Computed values

Crystal; Case; Functional; Remark; Result
an O vacancy in amorphous InGaZnO4 of low density (5.24 g/cm³); 168-atom sample no. 5; HSE06 (relaxed in HSE06) + transition-state theory with r2SCAN prefactors; "a learned potential made the glass; not checked against measurements; the highest saddle's energy is only estimated; corrected for the glass's own relaxation"; "log10 of the defect's diffusivity in cm²/s (at 100 °C, Fermi level at the conduction band minimum, with trapping at charge 0) -28.3; log10 of the defect's diffusivity in cm²/s (at 200 °C, Fermi level at the conduction band minimum, with trapping at charge 0) -22.3; log10 of the defect's diffusivity in cm²/s (at 300 °C, Fermi level at the conduction band minimum, with trapping at charge 0) -18.3; log10 of the defect's diffusivity in cm²/s (at 400 °C, Fermi level at the conduction band minimum, with trapping at charge 0) -15.6"
an O vacancy in amorphous In-Ga-Zn oxide (In:Ga:Zn = 5:1:6); 162-atom sample no. 1; HSE06 + transition-state theory with r2SCAN prefactors; "a learned potential made the glass; not checked against measurements; the highest saddle's energy is only estimated"; "log10 of the defect's diffusivity in cm²/s (charge +2, at 100 °C) -17.3; log10 of the defect's diffusivity in cm²/s (charge +2, at 200 °C) -13.9; log10 of the defect's diffusivity in cm²/s (charge +2, at 300 °C) -11.7; log10 of the defect's diffusivity in cm²/s (charge +2, at 400 °C) -10.3"